{"formula": "aqueous [Ba(NH3)(H2O)8]²⁺", "case": "capped square antiprismatic, singlet", "xc": "ωB97M-V/SMD//B3LYP-D4 with no outer waters", "Wiberg index of the barium–ammine bond": 0.05, "smallest Wiberg bond order among the Ba–OH2 bonds": 0.03, "max Wiberg BO for Ba–aqua bonds": 0.04}